Simulation summary

At the r²SCAN level, Al3Ga2CoZr (space group Cmmm) shows a crystallographic density D_x of 5.56 g/cm³, an energy relative to competing phases of 28 meV/atom, a cohesive energy per atom of 4.32 eV/atom and a D(E_F) of 0.28 per eV per atom. According to a learned potential, harmonic, on a structure that the potential relaxed and DFT didn't, SnCa15C16N32 (space group R3m) has a frequency of the softest zone-centre optic mode with a machine-learning interatomic potential (negative when imaginary) of 43 1/cm, a highest Γ-point phonon frequency without LO-TO splitting (machine-learning potential) of 2115 1/cm, a lowest vibrational wavenumber among modes that double the unit cell (machine-learned force field, negative when imaginary) of 28 1/cm, a frequency of the most unstable phonon mode with a machine-learned interatomic potential (negative, or 0 if all modes are stable) of 0 1/cm, a MLIP maximum phonon frequency of 2252 1/cm and an average vibrational frequency calculated with a machine-learned force field of 547 1/cm.